Computed values

non-crystalline Sb7Te79S14 / r²SCAN with HSE06's shift (remark: a learned potential made the glass) / optical constant n at 1550 nm 4.636